DFT results

[DFT (LDA)] BaCuZn₂ in R3m: electronic DOS in a window of about ±0.2 eV centered on the Fermi energy = 0.608 states/eV per atom, mean Fermi speed = 5.280 10⁵ m/s
[LAK] RbTiSe₂ in C2/c: maximum site-projected spin moment = 0.888 μB
[HSE06+D3] germyl chloride in Cmc2₁, at p = 1 GPa: electron band mass = 0.53 mₑ
[DFT-HSE06] CaMnSb₂ in P4/nmm, under biaxial strain of -1.5% in the (001) plane: maximum site-projected spin moment = 4.269 μB
[PET-OMat-S (machine-learned potential)] CrWB₄ in P6/mmm: enthalpy of formation = -0.21 eV per atom
[DFT (LDA)] Al2B3N3P2 in I-4m2: electronic DOS in a window of about ±0.2 eV centered on the Fermi energy = 0.254 states/eV per atom
[rVV10] TiSHCl in R3m, under biaxial strain of +0.8% in the (0001) plane: electron band mass = 1.85 mₑ
[PET-MAD-S 1.6 (machine-learned potential)] In3AlN2As2 in P3m1 (remark: doubtful: the cell is unstable against strain in DFT): Voigt–Reuss–Hill shear modulus = 22.39 GPa, Hill Young's modulus E_H = 61.69 GPa, single-crystal elastic constant C11 = 98.87 GPa, single-crystal elastic constant C12 = 72.40 GPa, single-crystal elastic constant C13 = 65.56 GPa, single-crystal elastic constant C33 = 166.7 GPa
[PET-MAD-S 1.6 (machine-learned potential)] BeK₂F₄ in I4̄2m (remark: without LO-TO splitting): top zone-centre optical mode = 777 cm^-1
[DFT (LDA)] KB2SbO6 in R-3 (remark: doubtful: it includes the strain energy of another functional's geometry): enthalpy of formation = -2.34 eV per atom
[DFT-r2SCAN] MgZn₄SSe₄ in R3m, under biaxial strain of +1.5% in the (101̄0) plane: cell parameter along the c axis = 49.93 Å, D_calc = 4.553 g cm⁻³, mean nearest-neighbour distance = 2.438 Å, minimum first-shell coordination distance d_min of Se = 2.455 Å, largest Se–ligand distance in the first coordination shell = 2.604 Å, lattice strain perpendicular to the (101̄0) planes = -1.234 %
[HSE06+D3(BJ)] HfZrSe₂Te₂ in C2/m: theoretical E_g = 0.00 eV
[BLYP] Zr₂MnIr₂NiAl₂ in P4̄m2 (remark: doubtful: it includes the strain energy of another functional's geometry): enthalpy of formation = -0.72 eV per atom
[M08-SO] Na2HgMnCl6 in R3, spins ferromagnetic: theoretical E_g = 5.36 eV
[MACE-MPA-0 (machine-learned potential)] Zr₄PtCu in I422: incompressibility = 120 GPa
[DFT-PBEsol] Cd2SeTe in P-4m2, +2% uniaxial strain along [100]: hole effective mass (harmonic mean over directions) = 0.129 mₑ, strain-induced change in total energy = 1.504 meV atom⁻¹, uniaxial stress σ (positive in tension) = 0.823 GPa